First-principles data

Formula; Space group; System; Theory; Result
orthorhombic Si3C; Imm2; -; GFN1-xTB (tight binding); density of electronic states g(E) within roughly 0.4 eV on either side of the Fermi level 0.146 states/eV per atom
hexagonal MnNiP; P-62m; neutral Mn on the Ni site (MnNi), cell size N_atoms = 27; r2SCAN; "density of electronic states g(E) within roughly 0.4 eV on either side of the Fermi level 0.524 states/eV per atom; spin polarization ratio near the Fermi energy -13.11 %; total magnetic moment per cell 28.99 μ_B; largest on-site spin moment 3.136 μ_B"
Sn8Ge4PbSi3; P3m1; -; r²SCAN+rVV10; density of electronic states g(E) within roughly 0.4 eV on either side of the Fermi level 0.185 states/eV per atom
triclinic Nb8As5P3; P1; -; PBE; "density of electronic states g(E) within roughly 0.4 eV on either side of the Fermi level 0.286 states/eV per atom; energy relative to the composition-weighted average of NbP and NbAs in their I41md forms 13.34 meV per atom"
tetragonal LiSc2Ga2; P4/mbm; -; PBEsol; density of electronic states g(E) within roughly 0.4 eV on either side of the Fermi level 0.751 states/eV per atom
hexagonal BaPt5; P6/mmm; La dopant on a Ba site (LaBa), 25% La-doped, under -1.5% (0001) epitaxial strain; PBE; density of electronic states g(E) within roughly 0.4 eV on either side of the Fermi level 0.705 states/eV per atom
ε-Fe3N; -; B dopant on a N site (BN), doped with 25% boron; SCAN; "density of electronic states g(E) within roughly 0.4 eV on either side of the Fermi level 0.633 states/eV per atom; spin polarization ratio near the Fermi energy -47.92 %; total magnetic moment per cell 28.74 μ_B; largest on-site spin moment 2.499 μ_B"
tetragonal LaCrAsS; P4/nmm; neutral vacancy on the La sublattice (VLa), cell size N_atoms = 32; r2SCAN; "density of electronic states g(E) within roughly 0.4 eV on either side of the Fermi level 0.360 states/eV per atom; total magnetic moment per cell 0.001 μ_B; largest on-site spin moment 3.150 μ_B"
rhombohedral CoNiCu4; R-3m; Pd dopant on a Ni site (PdNi), on 1 of 4 sublattice sites; PBEsol; "density of electronic states g(E) within roughly 0.4 eV on either side of the Fermi level 1.021 states/eV per atom; spin polarization ratio near the Fermi energy -48.61 %; total magnetic moment per cell 6.269 μ_B; largest on-site spin moment 1.477 μ_B"
orthorhombic RuB2; Pmmn; C dopant on a B site (CB), on 1 of 16 sublattice sites; r2SCAN; density of electronic states g(E) within roughly 0.4 eV on either side of the Fermi level 0.269 states/eV per atom
HfTi4N5; I4/m; Zr substituting for Hf, 16.7% Zr; PBEsol; density of electronic states g(E) within roughly 0.4 eV on either side of the Fermi level 0.403 states/eV per atom
tetragonal Zr2Ga; I4/mcm; neutral vacancy on the Ga sublattice (VGa), cell size N_atoms = 24; r2SCAN; density of electronic states g(E) within roughly 0.4 eV on either side of the Fermi level 0.919 states/eV per atom